DFT (r2SCAN) predicts that Tb2Ni2Cd (space group P4/mbm) (remark: 4f moments left out) has a magnetic moment of 0.00 μB/atom.